Simulation summary

formula  symmetry  system  theory  remark  result
RbAsS2  Cc  +1% biaxial strain in the (010) plane  DFT-PBEsol  -  total energy per atom referenced to zero strain 0.689 meV atom⁻¹; average in-plane stress (σ_xx + σ_yy)/2 (tensile > 0) 0.343 GPa
scheelite SrWO4  #88  uniaxial strain ∥ [110]: -0.75%  DFT-PBEsol  -  total energy per atom referenced to zero strain 0.255 meV atom⁻¹; uniaxial stress (tension positive) -0.754 GPa
CdZn3Te4  #160  uniaxial strain ∥ [11-20]: +1.5%  bond-order (force field)  -  total energy per atom referenced to zero strain 0.837 meV atom⁻¹; uniaxial stress (tension positive) 0.623 GPa
Al3BP3As  #25  biaxial ε_∥ = +0.75%, (001) plane  DFT-r2SCAN  -  total energy per atom referenced to zero strain 1.060 meV atom⁻¹; average in-plane stress (σ_xx + σ_yy)/2 (tensile > 0) 1.198 GPa
MnPd2PtO6  #65  biaxially strained by +1.5% in the (001) plane, cell otherwise fixed  DFT-PBEsol  doubtful  total energy per atom referenced to zero strain 5.959 meV atom⁻¹; average in-plane stress (σ_xx + σ_yy)/2 (tensile > 0) 5.375 GPa
Al5As4Sb  #82  uniaxial strain ∥ [001]: +1.6%  GFN1-xTB (tight binding)  -  total energy per atom referenced to zero strain 0.839 meV atom⁻¹; uniaxial stress (tension positive) 0.763 GPa
InGa3P4  #156  biaxially strained by -3.6% in the (10-10) plane, cell otherwise fixed  DFT (LDA)  -  total energy per atom referenced to zero strain 39.43 meV atom⁻¹; average in-plane stress (σ_xx + σ_yy)/2 (tensile > 0) -8.840 GPa
Ga2S2Se  Cc  -3% biaxial strain in the (001) plane, other dimensions held  DFT-r2SCAN  -  total energy per atom referenced to zero strain 11.32 meV atom⁻¹; average in-plane stress (σ_xx + σ_yy)/2 (tensile > 0) -2.880 GPa